According to PBE0-D3(BJ)//ωB97X-D3(BJ), the gas-phase ion-pair formation e⁻ + SnCl3(NEt2) → SnCl2(NEt2)⁺ (as loosely held pieces) + Cl⁻ + e⁻ (remark: not checked against measurements) has a thermochemical reaction threshold ΔE(0 K) of 5.83 eV.
At the r2SCAN-D4//ωB97X-D3(BJ) level, the gas-phase dissociative ionization e⁻ + ZnCl2(PH3) → ZnCl(PH3)⁺ + Cl + 2 e⁻ (remark: not checked against measurements) shows a thermochemical reaction threshold ΔE(0 K) of 10.75 eV.
According to r2SCAN-D4//ωB97X-D3(BJ), dissociative ionization of gaseous GeFI into GeF + I⁺ + 2 e⁻ by electron impact (remark: not checked against measurements) has a thermochemical reaction threshold ΔE(0 K) of 13.35 eV.
According to r2SCAN-D4//ωB97X-D3(BJ), the gas-phase dissociative ionization e⁻ + Mg(allyl) → Mg + allyl⁺ + 2 e⁻ (remark: not checked against measurements) has a thermochemical reaction threshold ΔE(0 K) of 9.07 eV.
According to B2GP-PLYP-D3(BJ)//ωB97X-D3(BJ), the gas-phase dissociative ionization e⁻ + RuCpEt → RuCp + C2H5⁺ + 2 e⁻ (remark: not checked against measurements) has a thermochemical reaction threshold ΔE(0 K) of 11.29 eV.
According to r2SCAN-D4//ωB97X-D3(BJ), the gas-phase ion-pair formation e⁻ + BMe(OMe) → B(OMe)⁺ + CH3⁻ + e⁻ (remark: not checked against measurements) has a thermochemical reaction threshold ΔE(0 K) of 11.37 eV.
According to r2SCAN-D4//ωB97X-D3(BJ), the electron-induced breakup of a free Ti(NH₃) molecule into atomic titanium, the NH₃⁺ cation and 2 outgoing electrons (remark: not checked against measurements; a ground state's spin is unsure) has a thermochemical reaction threshold ΔE(0 K) of 10.89 eV.
According to PBE0-D3(BJ)//ωB97X-D3(BJ), the reaction WO₂I₂(g) + e⁻ → WO₂I⁺(g) + I(g) + 2e⁻ (remark: not checked against measurements) has a thermochemical reaction threshold ΔE(0 K) of 12.36 eV.
According to ωB97M-V//ωB97X-D3(BJ), the gas-phase reaction e + SiF₃(NiPr₂) → NiPr₂⁺ + SiF₃⁻ + e (ion-pair formation, rearranged cation) (remark: not checked against measurements) has a thermochemical reaction threshold ΔE(0 K) of 7.14 eV.
At the ωB97M-V//ωB97X-D3(BJ) level, the gas-phase dissociative ionization e⁻ + Mo(NtBu)Cl2 → MoCl2⁺ + NtBu + 2 e⁻ (remark: not checked against measurements) shows a thermochemical reaction threshold ΔE(0 K) of 13.48 eV.
At the CCSD(T)//ωB97X-D3(BJ) level, the electron-attachment-induced cleavage of vapor-phase RhCl₂Br into neutral RhCl₂ and the atomic bromine anion (remark: not checked against measurements; a ground state's spin is unsure) shows a thermochemical reaction threshold ΔE(0 K) of -1.61 eV.
At the r2SCAN-D4//ωB97X-D3(BJ) level, the gas-phase dissociative ionization e⁻ + SnF4(py) → SnF4⁺ + pyridine + 2 e⁻ (py: pyridine) (remark: not checked against measurements) shows a thermochemical reaction threshold ΔE(0 K) of 14.98 eV.
According to CCSD(T)//ωB97X-D3(BJ), the gas-phase dissociative ionization e⁻ + InMe2Et → InMe2⁺ + C2H5 + 2 e⁻ (remark: not checked against measurements) has a thermochemical reaction threshold ΔE(0 K) of 8.36 eV.
At the ωB97M-V//ωB97X-D3(BJ) level, the gas-phase dissociative electron attachment e⁻ + InMe(OAc) → In(OAc)⁻ + CH3 (remark: not checked against measurements) shows a thermochemical reaction threshold ΔE(0 K) of 0.56 eV.
At the PBE0-D3(BJ)//ωB97X-D3(BJ) level, the gas-phase dissociative electron attachment e⁻ + Sn(NEtMe)4 → Sn(NEtMe)3 + NEtMe⁻ (remark: not checked against measurements) shows a thermochemical reaction threshold ΔE(0 K) of 1.71 eV.
According to PBE0-D3(BJ)//ωB97X-D3(BJ), the gas-phase dissociative ionization e⁻ + Sc(OH)2 → Sc(OH)⁺ + OH + 2 e⁻ (remark: not checked against measurements) has a thermochemical reaction threshold ΔE(0 K) of 11.24 eV.
According to B2GP-PLYP-D3(BJ)//ωB97X-D3(BJ), the gas-phase dissociative electron attachment e⁻ + CoF2(OH) → CoF(OH)⁻ + F (remark: not checked against measurements; spin-contaminated) has a thermochemical reaction threshold ΔE(0 K) of 1.58 eV.
At the PBE0-D3(BJ)//ωB97X-D3(BJ) level, the gas-phase dissociative ionization e⁻ + GeMe3(OAc) → GeMe3⁺ + OAc + 2 e⁻ (remark: not checked against measurements) shows a thermochemical reaction threshold ΔE(0 K) of 10.48 eV.
According to r2SCAN-D4//ωB97X-D3(BJ), the reaction TeO₂F₂(g) + e⁻ → TeOF₂⁺(g) + O(g) + 2e⁻ (remark: not checked against measurements) has a thermochemical reaction threshold ΔE(0 K) of 12.93 eV.
According to ωB97M-V//ωB97X-D3(BJ), electron-impact ion-pair formation from gas-phase Ru(C₂H₄)(CO)₃ producing Ru(CO)₃⁻ and C₂H₄⁺ (remark: not checked against measurements) has a thermochemical reaction threshold ΔE(0 K) of 10.09 eV.
At the B2GP-PLYP-D3(BJ)//ωB97X-D3(BJ) level, the reaction GeH₂(OH)₂(g) + e⁻ → GeH(OH)₂⁺(g) + H(g) + 2e⁻ (remark: not checked against measurements) shows a thermochemical reaction threshold ΔE(0 K) of 10.86 eV.
According to B2GP-PLYP-D3(BJ)//ωB97X-D3(BJ), the gas-phase dissociative electron attachment e⁻ + GeN → Ge⁻ + N (parent molecule: germanium mononitride) (remark: not checked against measurements; spin-contaminated) has a thermochemical reaction threshold ΔE(0 K) of 2.15 eV.
According to PBE0-D3(BJ)//ωB97X-D3(BJ), the gas-phase dissociative ionization e⁻ + ZnMeEt → ZnMe + C2H5⁺ + 2 e⁻ (remark: not checked against measurements) has a thermochemical reaction threshold ΔE(0 K) of 10.90 eV.
At the ωB97M-V//ωB97X-D3(BJ) level, the gas-phase dissociative ionization e⁻ + HfCl2(OEt) → HfCl(OEt)⁺ + Cl + 2 e⁻ (remark: not checked against measurements) shows a thermochemical reaction threshold ΔE(0 K) of 11.91 eV.